When a (100) surface slab of Co<sub>2</sub>Ge (about 7 Å thick, with nickel in place of the outermost cobalt) is calculated with hybrid DFT (HSE06), the density of electronic states g(E) within roughly 0.2 eV on either side of the Fermi level is 0.198 states/eV per atom, the degree of spin polarisation around E<sub>F</sub> is 11.96 % and the maximum atom-resolved spin moment is 1.914 Bohr magnetons.